Calculated properties

[DFT (r2SCAN)] RhPd3Si2 (Pn-3m), face: (1 1 0): E_surf of the energetically most favourable (110) termination = 1.42 J m-2, work function of the most stable (110) termination = 4.69 eV